Crystal; Symmetry; System; Method; Remark; Result
MgZnSiO4; P2/m; -; mBEEF; -; average volume per atom 9.1 Å3/atom
WNb3HfC5; R3m; vanadium-for-Hf substitution, 1 out of 4; HSE06; doubtful: the cells may differ in a second way, such as a distortion that only some of them made, so their differences needn't come from the stated change; electronic density of states near the Fermi level (within about 0.4 eV) 0.285 states/eV per atom